First-principles data

1. W3Ta4Mo5 (space group Imm2): rev-vdW-DF2 (remark: doubtful: it includes the strain energy of another functional's geometry) energy relative to the composition-weighted average of WMo3 and WTa3 in their Fm-3m forms -106.6 meV per atom